DFT results

BaZn2P2 (I4/mmm)
functional: MS1
E_form: -0.68 eV per atom

BaZnSi (P-6m2)
functional: r2SCAN+D3(BJ)
E_form: -0.46 eV per atom

V₃TaTi₄C₄ (R3m)
functional: AM05
remark: doubtful: it includes the strain energy of another functional's geometry
E_form: -0.54 eV per atom

AlPS3Se (P1)
functional: PBEsol
E_form: -0.53 eV per atom

TiLa₂BaO₆ (C2/m)
functional: MACE-MPA-0+D3(BJ) (machine-learned potential)
E_form: -3.31 eV per atom

PdBaO₃ (P6₃/mmc)
functional: r2SCAN
E_form: -1.64 eV per atom

Ga₂Ag₂Ba (I4/mmm)
functional: HSE06
E_form: -0.31 eV per atom

Mg₂SiGeAs₄ (I4̄)
functional: r2SCAN
E_form: -0.40 eV per atom